Calculated properties

According to DFT (r2SCAN), the copper gold gallium selenide CuAuGa$_{2}$Se$_{4}$ (I$\bar{4}$, #82) has a r2SCAN gap without the coupling of 0.16 eV.
According to DFT (r2SCAN), the calcium chromium oxide CaCr$_{2}$O$_{7}$ (P2$_{1}$, #4) has a r2SCAN gap without the coupling of 2.53 eV.
According to DFT (r2SCAN), Sr$_{7}$O(BO$_{3}$)$_{4}$ (C2/c, #15) has a r2SCAN gap without the coupling of 4.69 eV.
At the DFT (r2SCAN) level, Ag$_{2}$TeCl$_{6}$ (R$\bar{3}$, #148) shows a r2SCAN gap without the coupling of 2.73 eV.